Within r²SCAN + a Boltzmann size-effect model, CaCu5-type YCu5 (P6/mmm) ((10-11) top surface, current along [-12-10], single crystal with fully diffuse surfaces) (remark: not checked against measurements; its bulk resistivity comes from a calculation that missed its lab check) is found to have a square-wire resistivity at 295 K (5 nm wide) of 31.5 μΩ cm, a square-wire resistivity at 295 K (10 nm wide) of 22.6 μΩ cm and a square-wire resistivity at 295 K (20 nm wide) of 17.5 μΩ cm.
the gas-phase dissociative electron attachment e⁻ + Ta(NtBu)H2 → TaH2⁻ + NtBu was studied in CCSD(T)//ωB97X-D3(BJ) (remark: not checked against measurements; a ground state's spin is unsure), where its thermochemical threshold energy at 0 K equals 5.54 eV.
Within optB88-vdW//r²SCAN+rVV10, the reaction Mo(CO)6 → Mo(CO)6* (between the inhibitors) at a full inhibitor layer of bis(dimethylamino)dimethylsilane (bound by SiMe2(NMe2)2 → SiC4H12N* + C2H6N*; 1.3 per nm²) on bare W(110) (1.48 nm² cell) (remark: not checked against measurements; the inhibitors move aside, over an unknown barrier) is found to have a reaction energy (from the separated reactants to the adsorbed products) of -2.39 eV.
Within DD-PBE0 on r²SCAN geometries, interstitially incorporated Ru in amorphous LaAlO3 (total charge +2, sample mean over the set of cells) (remark: not checked against measurements; a learned potential made the glass; a lower path may be missing) is found to have a barrier to migrate 10 Å from its lowest site of 3.47 eV.
Within r²SCAN with a full core hole, an O atom (neighbours In at 2.11 Å (which has 5 O), In at 2.12 Å (6 O), In at 2.21 Å (5 O), In at 2.32 Å (6 O)) in a-InGaZnO (In:Ga:Zn = 2:1:1) (sample 4, generated by quenching, no defect introduced, smeared by 1 eV, energy axis anchored to the peak position measured for ZnO) (remark: not checked against measurements; a learned potential made the glass) is found to have a peak cross-section of the O K-edge absorption (1st of 3 peaks) of 1.05 Mb, a peak cross-section of the O K-edge absorption (2nd of 3 peaks) of 0.68 Mb and a peak cross-section of the O K-edge absorption (3rd of 3 peaks) of 0.74 Mb.
an isolated neutral La–Ta atom pair (for the lowest-energy unrestricted determinant found) was studied in scalar-relativistic r²SCAN, where its expectation value of S² (0.9 Å apart) equals 0.00, its expectation value of S² (1 Å apart) equals 0.00, its expectation value of S² (1.1 Å apart) equals 0.00, its expectation value of S² (1.2 Å apart) equals 2.01, its expectation value of S² (1.3 Å apart) equals 2.01 and its expectation value of S² (1.4 Å apart) equals 2.01.
polar orthorhombic (Pca21) ZrO2 with Cr on 18.8% of the cation sites and compensating vacancies on 4.69% of the O sites (stress-free, one quasi-random Zr26Cr6O61 cell) was studied in DFT-HSE06 (remark: not checked against measurements; the polar phase is strongly distorted), where its computed band gap (counting any defect levels) equals 3.9 eV.
Within DFT-HSE06, interstitial Si in Cu2O (Pn-3m) (remark: a lower state may be missing; spin-orbit coupling matters here, and is left out; this method missed its lab check) is found to have a transition level above valence band (+1/0) of 0.65 eV, a transition level below conduction band (+1/0) of 1.39 eV, a transition level above valence band (0/-1) of 1.49 eV and a transition level below conduction band (0/-1) of 0.54 eV.
Within a collision-limit estimate on r²SCAN-D4//PBE0-D3(BJ), the gas-phase reaction Sc(SiMe3)3 → Sc(SiMe3)2 + SiMe3 (remark: not checked against measurements) is found to have a log10 of an upper bound on the high-pressure rate constant in s⁻¹ (200 °C) of -1.9, a log10 of an upper bound on the high-pressure rate constant in s⁻¹ (300 °C) of 1.9 and a log10 of an upper bound on the high-pressure rate constant in s⁻¹ (400 °C) of 4.6.
Within ωB97X-D3(BJ), the encounter complex for gas-phase conversion of WOCl4 and Al(C2H5)3 into WO(C2H5)Cl3 and Al(C2H5)2Cl by ligand exchange (total electron spin 0) is found to have an entropy at 298 K and 1 bar relative to the separated reactants of -201.3 J/(mol K) and a total Hirshfeld charge on the first reactant's atoms of 0.15 e.
InCl3 on am-SiO2 with a surface OH concentration of 4.1×10¹⁴ cm⁻² (coverage 0.69 × 10¹⁴ cm⁻², molecular state) was studied in r²SCAN+rVV10 (remark: one small patch, and a learned potential made the glass; the surface is metastable, as it has a lower form), where its net Bader charge on the adsorbate equals -0.05 e and its vacuum level shift on adsorption equals 0.56 eV.
Within r²SCAN + Boltzmann transport, Li2AgSn (F-43m) (remark: this method missed its lab check) is found to have an electron mean free path at 295 K, as ρλ over the phonon-limited resistivity of 13.5 nm and a current-weighted electron mean free path at 295 K of 14.3 nm.